formula; space group; case; functional; slab thickness between the outermost non-H nuclei [Å]; shortest distance between non-H atoms [Å]
SnGe₂(101̄1) surface; P3̄m1; 7.0 Å layer with hydrogen surface passivation; PBE; 4.683; 2.485
Si₂GeSn(112̄0) surface; R3m; 6.1 Å layer with hydrogen surface passivation; PBEsol; 4.215; 2.388
C(111) surface; Fd3̄m; 12.3 Å layer with hydrogen surface passivation; PBEsol; 10.73; 1.530
GeSi₂(112̄0) surface; P3m1; 5.9 Å layer with hydrogen surface passivation; PBE; 3.921; 2.355
Sn2SiGe3; P3m1; (11-20) surface, 6.3 Å film, hydrogen-capped; PBEsol; 4.325; 2.388
SnSi₂Ge₃(100) surface; I4̄m2; 4.1 Å layer with hydrogen surface passivation; PBEsol; 2.133; 2.376
SnSiGe₂(101̄0) surface; P6₃mc; 7.1 Å layer with hydrogen surface passivation; PBEsol; 5.977; 2.409
SnSi₅(010) surface; Imm2; 11.9 Å layer with hydrogen surface passivation; PBEsol; 10.12; 2.343
zinc-blende SiC(110) surface; -; 6.2 Å layer with hydrogen surface passivation; PBEsol; 4.597; 1.868
zinc-blende SnC(110) surface; -; 3.6 Å layer with hydrogen surface passivation; PBE; 1.810; 2.172
c-Si(111) surface; -; 12.6 Å layer with hydrogen surface passivation; r2SCAN; 10.16; 2.351
hexagonal-diamond Ge(112̄0) surface; P6₃/mmc; 8.0 Å layer with hydrogen surface passivation; PBEsol; 5.922; 2.437